When an antimony dopant on a germanium site (Sb_Ge) (site 2 of 2) in Ge5HfN8 (I-4) (1/10 substitution) is calculated with r2SCAN, the substitution energy is 2.38 eV. We ran PBE on a gallium dopant on a germanium site (Ga_Ge) (site 1 of 5) in Ge5SiN8 (Pm) (1/10 substitution) and found that its substitution energy is 0.75 eV. We ran PBEsol on a bromine dopant on a selenium site (Br_Se) in HfSSe (P3m1) (1/9 substitution) (remark: doubtful: it includes the strain energy of another functional's geometry) and found that its substitution energy is -0.31 eV. When a nitrogen dopant on a carbon site (N_C) (site 2 of 6) in HfSi5C6 (Pm) (1/12 substitution) is calculated with r2SCAN, the substitution energy is -0.33 eV. When Ti substituting for Hf in C15 HfZn2 (Fd-3m) (1 in 8) is calculated with PW91 (remark: doubtful: it includes the strain energy of another functional's geometry), the substitution energy is 0.13 eV. We ran PBE on a substitutional palladium impurity (Pd_Cu) in copper (Cu) (1/27 substitution) and found that its substitution energy is -0.48 eV. When a molybdenum dopant on a niobium site (Mo_Nb) in niobium arsenide (NbAs) (I4_1md) (1/18 substitution) is calculated with PET-OMat-S (machine-learned potential), the substitution energy is 1.00 eV. When a germanium dopant on an arsenic site (Ge_As) in CuZrSiAs (P4/nmm) (1/8 substitution) is calculated with PBEsol, the substitution energy is 0.39 eV. When a chlorine dopant on an oxygen site (Cl_O) (site 4 of 5) in lanthanum disilicate (La2Si2O7) (P2_1/m) (1/28 substitution) is calculated with optB88-vdW (remark: doubtful: it includes the strain energy of another functional's geometry), the substitution energy is 5.52 eV. We ran MACE-MPA-0 (machine-learned potential) on a gallium dopant on a cadmium site (Ga_Cd) (site 3 of 3) in ZnCd3S2Se2 (Pm) (1/12 substitution) and found that its substitution energy is 0.51 eV. We ran PBE+D3(BJ) on a nitrogen dopant on an oxygen site (N_O) (site 2 of 4) in cadmium zinc oxide (CdZn3O4) (P3m1) (1/16 substitution) (remark: doubtful: it includes the strain energy of another functional's geometry) and found that its substitution energy is 4.39 eV. When a phosphorus dopant on a carbon site (P_C) in Ti5C2N3 (C2/m) (1/6 substitution) is calculated with PBE, the substitution energy is 1.79 eV. We ran r2SCAN on a titanium dopant on an antimony site (Ti_Sb) (site 1 of 3) in a sheet of BiSb3Se6 (1/6 substitution) and found that its substitution energy is -2.39 eV. When P substituting for S in Ga4TeSe2S (P3m1) (1 in 4) is calculated with PBE+D3 (remark: doubtful: it includes the strain energy of another functional's geometry), the substitution energy is 1.41 eV. When a fluorine dopant on an oxygen site (F_O) (3-fold site) in SnSiO4 (Cmmm) (1/16 substitution) is calculated with PBE (remark: doubtful: it includes the strain energy of another functional's geometry), the substitution energy is 1.27 eV. When a germanium dopant on a silicon site (Ge_Si) in alpha-strontium disilicide (1/16 substitution) is calculated with PBEsol, the substitution energy is -0.07 eV. When a zirconium dopant on an yttrium site (Zr_Y) in M'-yttrium tantalate (P2/c) (1/4 substitution) is calculated with AM05 (remark: doubtful: it includes the strain energy of another functional's geometry), the substitution energy is 2.37 eV. We ran PBE on an aluminum dopant on a tin site (Al_Sn) in tin germanide (SnGe) (F-43m) (1/16 substitution) and found that its substitution energy is 0.07 eV. When an aluminum dopant on a nickel site (Al_Ni) (site 1 of 2) in cobalt nickel silicide (CoNi3Si8) (P4/mmm) (1/12 substitution) is calculated with MACE-MPA-0 (machine-learned potential), the substitution energy is 2.72 eV. When a zinc dopant on an indium site (Zn_In) (next to 1 As and 3 P) in In6P5As (C222) (1/12 substitution) is calculated with r2SCAN, the substitution energy is 0.83 eV. When a silver dopant on a molybdenum site (Ag_Mo) in intermetallic Ta2W2Mo (R3m) (1/7 substitution) is calculated with PBEsol, the substitution energy is 2.52 eV. When Ga substituting for Nb in NbC (F-43m) (1 in 16) is calculated with TPSS (remark: doubtful: it includes the strain energy of another functional's geometry), the substitution energy is 1.74 eV. When a carbon dopant on a nitrogen site (C_N) in titanium mononitride (TiN) (I4/mmm) (-0.75% biaxial strain in the (001) plane, 1/16 doping) is calculated with PBEsol, the substitution energy is 1.93 eV. When a chlorine dopant on a carbon site (Cl_C) in ZrHf2CN2 (P3m1) (1/4 substitution) is calculated with PBEsol, the substitution energy is 2.21 eV. We ran PBEsol on Sn substituting for Zr (site 1 of 2) in HfNbZr2Ti2N6 (Pm) (1 in 4) and found that its substitution energy is 6.33 eV. We ran optB88-vdW on a ruthenium dopant on a cobalt site (Ru_Co) in cobalt aluminide (CoAl) (R-3m) (1/16 substitution) (remark: doubtful: it includes the strain energy of another functional's geometry) and found that its substitution energy is -0.10 eV. We ran PET-OMat-S (machine-learned potential) on a substitutional cadmium impurity (Cd_In) in indium (In) (I4/mmm) (1/27 substitution) and found that its substitution energy is 0.03 eV. When a cadmium dopant on a scandium site (Cd_Sc) (site 1 of 2) in gallium scandium oxide (GaSc3O6) (R-3) (1/12 substitution) is calculated with r2SCAN, the substitution energy is 8.58 eV. When a chromium dopant on a platinum site (Cr_Pt) (site 1 of 5) in Pt5S2Se8 (P1) (1/10 substitution) is calculated with rVV10, the substitution energy is -0.24 eV. When a nitrogen dopant on a sulfur site (N_S) (site 1 of 4) in ZnMg4HgS4Se2 (Cm) (1/8 substitution) is calculated with PBE, the substitution energy is 3.63 eV. When In substituting for Sn (6-fold site) in Hf3Sn3N8 (R-3m) (1 in 6) is calculated with PBE (remark: doubtful: it includes the strain energy of another functional's geometry), the substitution energy is 0.91 eV. When an antimony dopant on a tin site (Sb_Sn) (site 2 of 2) in magnesium zinc tin oxide (MgZnSn2O6) (R3) (1/8 substitution) is calculated with PBEsol (remark: doubtful: it includes the strain energy of another functional's geometry), the substitution energy is 1.83 eV.